Simulation summary

CoWP [P2_1/m] by r2SCAN → electrons per atom (filled shells, W 5d) 5.3, band centre from the Fermi level (filled shells, W 5d) -3.48 eV, electrons per atom (filled shells, Co 3d) 7.9, band centre from the Fermi level (filled shells, Co 3d) -2.53 eV, electrons per atom (filled shells, P 3p) 3.5, band centre from the Fermi level (filled shells, P 3p) -6.25 eV
YMgRh2Si2 [P-3m1] by r2SCAN → elastic constant (C11) 246 GPa, elastic constant (C12) 94.5 GPa, elastic constant (C13) 65.0 GPa, elastic constant (C33) 184 GPa, elastic constant (C44) 62.9 GPa, elastic constant (C14) 23.8 GPa
Ru2Zn3Sn2 [Pnma] by r2SCAN → unscreened plasma energy of free electrons 3.69 eV, least unscreened plasma energy over polarisations 1.64 eV, lowest plasmon 16.40 eV, sunlight absorbed by an opaque piece 53 %, daylight through a 10 nm film 28 %, width of hyperbolic range 0.38 eV
Mn2Cs3Br7 [I4/mmm] by r2SCAN+U+rVV10 → electron effective mass 0.43 m_e
IrPd2S2 [Ibam] by r2SCAN → formation energy -0.20 eV/atom
CuSc6Se5 [C2/m] by r2SCAN → colour CIELAB (L*) 63, colour CIELAB (a*) 7, colour CIELAB (b*) 5, colour CIELAB (C*) 8
Pt14FeTi [P4/mmm] by r2SCAN → plasma frequency 4.70 eV, rms Fermi velocity 3.50 ×10⁵ m/s, resistivity times mean free path 9.12 ×10⁻¹⁶ Ω m², lowest plasma frequency 4.12 eV, highest plasma frequency 4.96 eV, resistivity times mean free path along best axis 8.65 ×10⁻¹⁶ Ω m²
AgHg(CO3)2 [C2/c] by r2SCAN shifted to the HSE06 gap → refractive index at long wavelengths 2.52, electronic permittivity 6.37, refractive index at 589 nm 1.81, birefringence at long wavelengths 0.837, birefringence at 589 nm 0.374, onset of direct absorption at 1 per μm 1.35 eV